Simulation summary

Tl4H4TeSe3 (P1) | HSE06+D3 | density 6.043 g/cm³ | mean distance to the nearest neighbour 2.072 Å | lattice constant a 4.230 Å | lattice constant b 7.286 Å | lattice constant c 11.28 Å | mean distance from Se to its 9 nearest neighbours 3.281 Å
YAu4Ag2 (I4/mmm) | r2SCAN+SOC | density of states within about 0.2 eV of the Fermi level 0.495 states/eV per atom
Gd2Si2O7 (C2/m), 10 GPa | PBEsol (remark: without LO-TO splitting) | highest zone-center phonon 1058 cm⁻¹
Cs2Al2P2S (C2/m), (001)-plane biaxial strain: +2%, cell clamped out of plane | PBEsol | lowest optical phonon at the zone centre (negative if imaginary) 50.04 cm⁻¹
Zn4STe3 (Amm2) | HSE06 | calculated smallest direct gap 1.416 eV
AgHg2AlTe4 (I-42m), 1.5 GPa | r2SCAN | calculated band gap 0.61 eV
AuSbO4 (C2/c) | HLE16 (remark: doubtful) | hole mass (harmonic mean over directions) 5.707 m_e
Cs3KAg2As2 (Pm) | HSE06 | calculated band gap 1.53 eV
BaCa2As2 (P-3m1), at the lattice parameters of BaCa2P2 | LDA | calculated band gap 1.19 eV
BeHg2Te3 (Cmc21) | PBEsol | bulk modulus 47 GPa
NiZnAl (P42/mmc) | HSE06 | formation energy -0.35 eV per atom
Ta2PtAg3 (R-3m) | r2SCAN | calculated band gap 0.00 eV